formula & space group & case & functional & remark & result \\
\hline
bare Cu(111) slab & - & Si atom (in SiH2; bonded to 2 H, and to 3 Cu of the surface) of the adsorbed product of the step SiH3* → SiH2* + H* (earlier: SiH4 dissociates at its bond to H), coverage 1.14 per nm² & r2SCAN ΔSCF on r2SCAN+rVV10 geometries & not checked against measurements; the product may have lower forms & XPS chemical shift of Si 2p3/2 vs. Si bonded to 4 H in SiH$_{4}$(g) (adsorbate-free surface work function added) -3.09 eV; Si 2p3/2 binding-energy shift excluding final-state relaxation, with the pre-adsorption surface work function added (reference: Si bonded to 4 H in gas-phase SiH$_{4}$) 1.12 eV; final-state (FS) term of the Si 2p3/2 CLS (ref. Si bound to 4 H in SiH$_{4}$ gas, adsorbate-free surface WF added) -4.21 eV \\
a bilayer of α-In2Se3-type Al2Se3 (fourfold side down) on α-In2Se3-type Al2Se3 (fourfold side up) sliding from AcBbA BaAcB to AcBbA CbBaC stacking & - & sites lettered from the bottom, anions in capitals & r2SCAN+rVV10 & not checked against measurements & a (constrained to the monolayer lattice constant a$_{ML}$) 3.748 Å; magnitude of ΔV across a lone α-In$_{2}$Se$_{3}$-type Al$_{2}$Se$_{3}$ layer on this lattice 1.949 V; interlayer binding energy (in AcBbA CbBaC stacking) 14.86 meV/Å²; peak interlayer shear stress (out of AcBbA CbBaC stacking) 263 MPa \\
homogeneous gas-phase ligand exchange Hf(N(CH$_{3}$)$_{2}$)4 + SiCl$_{4}$ → Hf(N(CH$_{3}$)$_{2}$)3Cl + SiCl$_{3}$N(CH$_{3}$)$_{2}$ & - & - & ωB97X-D3(BJ) & - & entropy change of the reaction at 298 K and 1 bar 15.3 J/(mol K); reaction zero-point energy change ΔE$_{ZPE}$ 6.5 kJ mol⁻¹ \\
monoclinic hafnium(IV) oxide & - & Mg-C pair ($\mathrm{Mg_{Hf}}$–$\mathrm{C_{O}}$), charge -1, spin 1/2, on the O site with 3 Hf at a mean 2.08 Å, about C1 symmetry, nucleus: Hf with 7 O at 2.03 to 2.23 Å, 3.08 Å from the atom with the most spin & r2SCAN on HSE06 geometries & this charge is never the stable one; the isotropic part lacks core polarization & isotropic hyperfine coupling constant of ¹⁷⁷Hf 32.9 MHz; ¹⁷⁷Hf dipolar HFC A$_{dip}$ (A∥ = A$_{iso}$ + 2A_dip) 1.71 MHz \\
4H-carborundum & - & vacancy-Al pair ($\mathrm{Va_{Si}}$–$\mathrm{Al_{Si}}$), on the hexagonal site of Si and the quasi-cubic site of Si, net spin 2 μB at charge -1 and 3 μB at charge -2 & HSE06 & the same atoms are lower as another defect; the spin is unsure; may be a broken-symmetry spin state; the pair isn't bound at some charges; such barriers missed their lab check, and real ones can be far lower & classical electron capture barrier at charge -1 from the configuration coordinate diagram 1.61 eV; Marcus electron-capture barrier, q = -1 1.56 eV; Marcus barrier for hole capture in charge state -2 2.29 eV \\
β-gallium sesquioxide & C2/m & In-Ca pair ($\mathrm{In_{Ga}}$–$\mathrm{Ca_{Ga}}$), charge +1, spin 1, on the Ga site with 6 O at a mean 2.00 Å and the Ga site with 6 O at a mean 2.00 Å, about C1 symmetry, nucleus: Ca with 6 O at 2.13 to 2.32 Å, part of the defect, 2.32 Å from the atom with the most spin & r2SCAN on HSE06 geometries & the isotropic part lacks core polarization & isotropic ⁴³Ca hyperfine coupling a 2.77 MHz; anisotropic ⁴³Ca hyperfine constant b (A∥ = a + 2b) -0.26 MHz \\
diamond (carbon) & - & Sc on a lattice site ($\mathrm{Sc_{C}}$), net spin 1 μB at charge 0 and 0 μB at charge -1 & r2SCAN & - & ΔQ (0/-1) 2.60 amu^½ Å; max. atomic displacement, 0/-1 0.34 Å \\
thallium-doped Si$_{3}$Ge (P-4m2) containing 3.8×10²⁰ cm⁻³ of substitutional Tl_Si (1.04% of that sublattice) & - & ordered alloy, periodic array of neutral dopants, site beside 2 Si and 2 Ge, at the undoped r2SCAN lattice, site symmetry mm2, no spin-orbit coupling & LAK on r2SCAN geometries & not checked against measurements & calculated band gap of the pristine host 0.928 eV \\
BN & F-43m & vanadium (V, which isn't a vacancy) on B's site, charge -1, spin 3/2, about C3v symmetry & PBEsol on HSE06 geometries & - & total boron spin population 0.59 electrons; total nitrogen spin population 0.41 electrons; total vanadium spin population 2.00 electrons \\
reaction Mo2N(s) + MoO2Cl2(g) → MoCl2(s) + MoO2(s) + MoN(s) & - & - & rev-vdW-DF2 & this method missed its lab check, putting depositions too far uphill & electronic energy change of the reaction, ΔE -2.44 eV; Gibbs free energy of reaction at 200 °C and 1 bar partial pressure of each gas -1.18 eV; Gibbs free energy of reaction at 300 °C and 1 bar partial pressure of each gas -0.93 eV; Gibbs free energy of reaction at 400 °C and 1 bar partial pressure of each gas -0.69 eV \\
gas-phase DEA pathway of MoCl$_{4}$(OH) with MoCl$_{4}$⁻ as the ionic fragment and OH as the neutral fragment & - & - & CCSD(T)//ωB97X-D3(BJ) & not checked against measurements; a large triples correction & thermochemical threshold at 0 K -0.26 eV \\
amorphous indium gallium oxide with an atomic In:Ga ratio of 1:1 & - & In atom (bonded to 4 O and 1 H; to 5 O without the defect; 2.03 Å from the defect) at an O vacancy with one H 4.3 Å away (charge -1; as H on metal; the missing O was bonded to 1 In and 2 Ga; the metals nearest to the vacant site are Ga at 1.6 Å, Ga at 1.7 Å, In at 1.8 Å, Ga at 2.7 Å and Ga at 4.2 Å) & r2SCAN & not checked against measurements; a learned potential made the glass; metals trap two of the electrons, and in HSE06 such forms are almost never as stable as charge +1; without the cell's charged background, about 0.2 eV higher per unit of positive charge; with the core hole its sign may differ & In 1s binding energy shift in the initial-state approximation, relative to the In mean in the pristine film 0.51 eV; initial-state In 1s core-level shift (CLS) from the same atom's binding energy in the pristine structure 0.29 eV \\
amorphous indium gallium oxide with an atomic In:Ga ratio of 2:1 & - & mean spectrum of 8 random O atoms, defect-free, quenched sample 2, 1 eV broadening, energy scale calibrated to ZnO's measured peak & LAK with a full core hole on r2SCAN geometries & not checked against measurements; a learned potential made the glass & σ$_{peak}$ (O K-edge absorption, 1st of 2 peaks) 0.95 Mb; σ$_{abs}$ at O K-edge peak 2 of 2 0.72 Mb \\
gaseous Si(OMe)3(OPh) & - & name: trimethoxy(phenoxy)silane & G0W0@ωB97X-D3(BJ)//ωB97X-D3(BJ) & - & negative of the energy of occupied level 13 relative to vacuum, counted from the highest, degenerate levels grouped 15.1 eV; negative of the energy of occupied level 14 relative to vacuum, counted from the highest, degenerate levels grouped 15.3 eV; negative of the energy of occupied level 15 relative to vacuum, counted from the highest, degenerate levels grouped 15.7 eV; negative of the energy of occupied level 16 relative to vacuum, counted from the highest, degenerate levels grouped 15.7 eV; negative of the energy of occupied level 17 relative to vacuum, counted from the highest, degenerate levels grouped 16.6 eV; negative of the energy of occupied level 18 relative to vacuum, counted from the highest, degenerate levels grouped 16.7 eV \\
amorphous In-Ga-Zn-O (In:Ga:Zn = 2:1:3) & - & O atom (bonded to 2 In and 1 Ga; 3.14 Å from the defect) at interstitial H (charge +1; as a hydroxyl; nearest metals In at 2.5 Å, In at 2.7 Å, In at 2.8 Å, Zn at 2.9 Å and Zn at 3.1 Å) & LAK on r2SCAN geometries & such values missed their lab check; a learned potential made the glass & ¹⁷O quadrupole coupling constant (C_Q) 5.05 MHz \\
N dangling bond (backed by two Si) with S in place of the N near the interface of SiO2 on Si3N4 & - & 4.4 Å into the amorphous Si3N4 from interface 1 & HSE06 & one site in one model; shallow levels aren't counted & thermodynamically stable charge state with E$_{F}$ at the valence band maximum of amorphous Si$_{3}$N$_{4}$ 2 e; stable defect charge for the Fermi level at the bottom of the conduction band of amorphous Si$_{3}$N$_{4}$ 0.00 e \\